Calculated properties

Al(IO3)3 (P6_3) | r²SCAN | net magnetization 0.00 μ_B/atom
Mn-Co-Ga compound MnCo2Ga3 (P-3m1) | r²SCAN | net magnetization 0.83 μ_B/atom
Zn3BeO4 (I-42m) | r2SCAN+rVV10 | net magnetization 0.00 μ_B/atom
Th-Rh-Hg compound Th2Rh2Hg (P4/mbm) | r²SCAN | net magnetization 0.00 μ_B/atom
Ti-Ta-Nb compound Ti2Ta4Nb5 (P-1) | r²SCAN | net magnetization 0.00 μ_B/atom
hafnium titanium antimonide (Hf3Ti2Sb3) (P6_3/mcm) | r²SCAN | net magnetization 0.00 μ_B/atom
strontium copper antimonide (SrCu2Sb2) (P4/nmm) | r2SCAN+rVV10 | net magnetization 0.00 μ_B/atom
calcium vanadium oxide (CaV3O5) (Cmcm) | r²SCAN | net magnetization 0.00 μ_B/atom
Hg-Bi compound Hg8Bi (P-1) | r²SCAN | net magnetization 0.00 μ_B/atom
NiPdSb6 (C2/m) | r2SCAN+rVV10 | net magnetization 0.00 μ_B/atom
Sr7PbMn4Sb4O24 (I-4) | r²SCAN | net magnetization 0.40 μ_B/atom
Mg12HgZn23O36 (Cm) | r2SCANh | net magnetization 0.00 μ_B/atom
Ti63Fe (Fmm2) | GGA-PBEsol | net magnetization 0.00 μ_B/atom
thulium gold tungsten oxide (TmAuW2O8) (P2/c) | HSE06 (remark: 4f moments left out) | net magnetization 0.00 μ_B/atom
actinium gallium telluride (Ac2Ga2Te) (R-3m) | r2SCAN+rVV10 | net magnetization 0.00 μ_B/atom
ScGeTe4 (Cmc2_1) | r2SCAN+D4 | net magnetization 0.00 μ_B/atom
Ba5Sb2O2 (P4/mmm) | r²SCAN | net magnetization 0.00 μ_B/atom
HoPtGa (Pnma) | r²SCAN (remark: 4f moments left out) | net magnetization 0.00 μ_B/atom
sodium indium sulfide (NaInS2) (Pna2_1) | r²SCAN | net magnetization 0.00 μ_B/atom
HgAu2SnSeS3 (Cm) | r2SCAN+rVV10 | net magnetization 0.00 μ_B/atom
dysprosium palladium germanide (Dy2PdGe) (P2_1/m) | r²SCAN (remark: 4f moments left out) | net magnetization 0.00 μ_B/atom
LaThSb2Te2 (P4/nmm) | r2SCAN+rVV10 | net magnetization 0.00 μ_B/atom
yttrium cobalt telluride (Y12Co6Te) (Im-3) | r²SCAN | net magnetization 0.10 μ_B/atom
In2GeTe (I-42d) | r²SCAN | net magnetization 0.00 μ_B/atom